First-principles data

LDA gives SrMo6PS7 (P1, no. 1) (two solute atoms near each other) (remark: doubtful: it includes the strain energy of another functional's geometry) a binding energy Eb of the defect pair (negative for attraction) of -1.117 eV.

WC predicts that the point defect S_I (5-fold site) in Ba4PoI4 (C2/m, no. 12) (1 out of 12) has a D(E) averaged from about 0.4 eV below to about 0.4 eV above EF of 0.511 states/eV per atom.

HSE06 gives a (110) film of SrFeN2 (about 9 Å thick (on the ordered crystal's own axes), with P for the outermost N) a D(E) averaged from about 0.2 eV below to about 0.2 eV above EF of 0.278 states/eV per atom.

GGA-PBEsol gives the point defect V_Si^0 (site 3 of 8) in Sn3GeSi8 (P3m1, no. 156) (48-atom supercell) (remark: doubtful) a cell spin magnetic moment of 0.480 μ_B and a largest local magnetic moment (spin contribution) of 0.068 μ_B.

HSE06 gives intermetallic Nb3WMo2 (Cmmm, no. 65) a computed band gap of 0.00 eV.

TM gives a neutral Al-on-Pt antisite in LaPtPdAl2 (P4/nmm) (30-atom cell) a D(E) averaged from about 0.4 eV below to about 0.4 eV above EF of 0.643 states/eV per atom.

r2SCAN+rVV10 predicts that the (100) surface of Ni4Cu3Zn (I4/mmm) (7.9 Å film) has a surface energy σ of 2.27 J m-2.

SOGGA gives a (10-10)-oriented surface of kotulskite (palladium monotelluride) (3.6 Å thick) a vacuum work function of 4.56 eV.

HSE06 gives the point defect P_Se (site 3 of 4) in ordered Cd0.75Hg0.25Se (Pm, no. 6) (doped with 6.25% phosphorus) a computed widest DOS gap near the Fermi level EF of 0.977 eV and a computed highest occupied to lowest unoccupied eigenvalue gap of 0.000 eV.

r2SCAN+D4 gives In5As3Sb2 (C2/m) a D(E) averaged from about 0.4 eV below to about 0.4 eV above EF of 0.487 states/eV per atom.

HSE06 gives a (001) surface slab of intermetallic Co2Ag2Cu (approximately 11 Å thick, indexed in the ordered unit cell, with Ru on the outermost Ag sites) a magnetization M of 1.18 Bohr magnetons per atom.

MACE-MPA-0 (machine-learned potential) gives the point defect Pt_Rh (11-fold site) in SrRh6Sb3As (P-6m2, no. 187) (1 out of 18) a ΔE_sub of 0.45 eV.

MACE-MPA-0 (machine-learned potential) predicts that the point defect W_S^0 (site 5 of 7) in W3MoS7Se (Pm, no. 6) (24-site supercell, all Δμ = 0 relative to the elemental phases) (remark: doubtful: it includes the strain energy of another functional's geometry) has a formation enthalpy of 5.58 eV.

rVV10 gives a 2D slab of Sn4GeS5Se5 (Cm, no. 8) (1L nanosheet) a formation enthalpy of -0.24 eV atom⁻¹.

GGA-PBEsol predicts that the point defect N_i^0 in monoclinic V6C5 (C2/m, no. 12) (V-rich environment, 33 atoms per supercell) has a formation enthalpy of -0.33 eV.

GGA-PBEsol gives a (11-20)-oriented intermetallic BaRhCu2 surface (R-3m, no. 166) (8.5 Å thick) a surface energy σ of 1.18 J m-2.